Simulation summary

Ca₂MgNi₂(100) slab (space group Immm), 10.3 Å slab
functional: HSE06 hybrid DFT
calculated electronic band gap: 0.00 eV

MgGa₂Se₂Te₂ (space group P1)
functional: DFT (PBEsol)
electron effective mass m*: 0.16 m0

IrRhPd(101̄0) slab (space group P3̄m1), 4.7 Å slab
functional: DFT (PBEsol)
DOS near EF (about ±0.2 eV): 1.527 states/eV per atom

Ni₂AgIn₂(112̄0) slab (space group P3m1), 8.6 Å slab
functional: HSEsol
remark: doubtful: it includes the strain energy of another functional's geometry
specific surface energy: 1.22 J m-2

Ag₂CuSnSe₄ (space group I4̄2m), Cu(Ag)⁰ center, 32-atom cell, chemical potentials of the pure elements
functional: HSE06 hybrid DFT
remark: doubtful: it includes the strain energy of another functional's geometry
E_form: -0.27 eV

MgZrPtPd(110) slab (space group F4̄3m), 6.9 Å slab
functional: HSE06 hybrid DFT
remark: doubtful: it includes the strain energy of another functional's geometry
specific surface energy: 1.40 J m-2

Na₂ScSbSe₄ (space group P2/m)
functional: SG4
calculated electronic band gap: 1.17 eV

BaAl2Ge2 (space group I4/mmm), Sn substituting for Ge, 1 in 10
functional: DFT (PBEsol)
substitution energy E_sub: 0.37 eV